Calculated properties

crystal & symmetry & experiment & functional & result \\
\hline
zinc-blende BAs & - & - & r²SCAN+rVV10 & E_f -0.12 eV atom⁻¹ \\
orthorhombic K2SiO3 & Cmcm & - & r²SCAN & bulk modulus B_0 52 GPa \\
cubic RbPaS3 & Pm-3m & - & HSEsol & calculated band gap E_g 2.14 eV \\
orthorhombic CuFe2O4 & Imma & CuFe2O4 (spinel): density 5.42 g/cm³ (293 K) & r²SCAN+U & mass density 5.33 g cm⁻³; decomposition energy ΔE_d (compound minus competing phases) 55 meV atom⁻¹ \\